Simulation summary

HfSnPtSe₆ (No. 8), ultrathin sheet, 2 ML by HSEsol -> calculated E_gap 1.50 eV
Al₂SnIBr₅ (No. 1) by evGW0@r2SCAN (remark: doubtful: the step to a band edge, which was taken from another method's bands, may not hold here) -> calculated E_gap 4.17 eV